crystal	symmetry	functional	remark	result
CaAg2Au10	Fmmm	r2SCAN	-	average Bader charge of Ca 1.54 e; average Bader charge of Ag 0.17 e; average Bader charge of Au -0.19 e
Ga3AsTe3	Pmn2_1	r2SCAN+rVV10	-	E_f -0.38 eV/atom
KGaP4O12	C2/m	HSE06	-	theoretical smallest direct gap 6.80 eV; theoretical fundamental gap including spin–orbit effects 6.80 eV
Ba6Zn6HfS14	I4/mcm	r2SCAN	-	electric field gradient Vzz at Hf -0.14 ×10²¹ V/m²; asymmetry parameter of the electric field gradient at Hf 0.00; unsigned quadrupole coupling constant (QCC) of Hf 11.4 MHz; highest Hf NQR frequency 2.44 MHz
LaMn2Ni3	P6/mmm	r2SCAN	-	V/N 15.6 Å³/atom
La2Zn3Al	Fmmm	r2SCAN	-	μ0M 0.044 T; spin polarization P at the Fermi energy 6 %
BaTi2As2	I4/mmm	r2SCAN	-	ε2 at 0.5 eV excluding the intraband (Drude) term 23; ε2 at 0.75 eV excluding the intraband (Drude) term 12; ε2 at 1 eV excluding the intraband (Drude) term 6.4; ε2 at 1.25 eV excluding the intraband (Drude) term 5.6; ε2 at 1.5 eV excluding the intraband (Drude) term 6.5; ε2 at 2 eV excluding the intraband (Drude) term 6.9
VMnRuAl	P4mm	r2SCAN	-	μ0M 0.40 T; spin polarization P at the Fermi energy -61 %
Pb2ZnCoO6	R3	r2SCAN+U	-	average Bader charge of Pb 2.10 e; average Bader charge of Zn 1.36 e; average Bader charge of Co 1.41 e; average Bader charge of O -1.16 e
ScHfZnGa	P4mm	r2SCAN	-	V/N 18.1 Å³/atom
Zr2Ti3Si4	P2_1/c	r2SCAN	-	V/N 16.2 Å³/atom
Y3RuAl3Sn2	P-62m	r2SCAN	metallic, and in good metals electrons carry most of the heat	PBEsol Wiedemann-Franz electronic thermal conductivity κel at 300 K 11 W m-1 K-1; bulk modulus divided by modulus of rigidity 1.47; longitudinal sound velocity vL 5.22 km/s; transverse sound velocity 3.12 km/s; average sound velocity 3.45 km/s; θD 367 K; minimum lattice thermal conductivity 0.81 W m-1 K-1
VCr2Ru	F-43m	r2SCAN	-	unscreened free-carrier plasma energy ħω_p 3.33 eV; lowest plasmon energy 10.38 eV; percentage of solar radiation absorbed by an opaque slab 40 %; fraction of daylight transmitted by a 10-nm-thick film 12 %; mean interband ε″ (800–2500 nm) 40
LaMg2VN4	Pmn2_1	r2SCAN shifted to the HSE06 gap	-	refractive index along the a axis at 589 nm 2.63; index of refraction along b at a wavelength of 589 nm 2.52; refractive index along the c axis at 589 nm 2.54
SrNi4O8	R-3m	r2SCAN+U	-	effective mass of conduction electrons within the a–b plane 2.0 mₑ; effective electron mass in the c direction 15 mₑ
AgZnF5	P-1	r2SCAN	-	effective mass of electrons at an angle of 14° to the crystallographic b axis 0.91 mₑ; electron effective mass at 10° from the a axis 3.1 mₑ; effective electron mass at 10° to the ab-plane normal 17 mₑ